Computed values

compound & symmetry & system & theory & remark & result \\
\hline
HfZrO4 & Pc & Si on Hf's site next to interstitial H, polar orthorhombic phase, Hf and Zr in alternate (001) planes, charge +1, C1 symmetry, local vibrational mode: the highest of 2, mainly a stretch of O-H & DFT (r2SCAN) & the structure may be metastable in r2SCAN & change in harmonic wavenumber upon deuteration at the defect's H site -959.7 cm^-1; ratio of harmonic wavenumbers before and after replacing the H atom in the defect with deuterium 1.375; Δω_harm (¹⁶O → ¹⁸O at an O site 0.98 Å from the defect H) -10.9 cm^-1 \\
bare Mo(110) versus amorphous Si3N4 with 4.3 NH2 and 4.3 NH per nm² & - & initial uptake of MoCl5 after the inhibitor benzotriazole (100 Pa; a full layer wherever it stays), precursor at 10 Pa & transition-state theory on r2SCAN+rVV10 (no better than guessing on published processes) & this method missed its lab check on sticking probabilities; first steps on ideal surfaces, not a film's selectivity; one patch of a glass that a learned potential made; the limits are for a further step that takes 1 s or no time; the slab has a lower form; this approach missed its lab check on selectivity; uptake on Mo(110) may be too high; uptake on Si3N4 is rough & lower bound on the base-10 logarithm of the uptake rate on Mo(110) relative to Si3N4 at 250 °C 11.9; lower bound on the base-10 logarithm of the uptake rate on Mo(110) relative to Si3N4 at 400 °C 10.5; lower bound on the base-10 logarithm of the uptake rate on Mo(110) relative to Si3N4 at 550 °C 9.7; maximum log10 ratio of uptake rates, Mo(110) over Si3N4, at 250 °C (upper bound) 24.8; maximum log10 ratio of uptake rates, Mo(110) over Si3N4, at 400 °C (upper bound) 20.6; maximum log10 ratio of uptake rates, Mo(110) over Si3N4, at 550 °C (upper bound) 17.9 \\